DFT results

According to r²SCAN+SOC, the (111) surface of Ir3Rh [Pm-3m] (17.6 Å film) (remark: doubtful) has a mean density of states in a window of roughly ±0.2 eV centred on E$_{F}$ of 1.019 states/eV per atom.